First-principles data

rocksalt MgO, Sb at the Mg position (Sb(Mg)), net charge -1 e by HSE => d(Sb–O) for the 3 closest O atoms 2.17 angstrom, radial force constant kr between Sb and each of its 3 nearest O neighbours 6.5 eV/Å², Sb–O distance (4th to 6th nearest O atoms) 2.57 angstrom, Sb–O stretching force constant for the 4th to 6th nearest O atoms 1.9 eV/Å²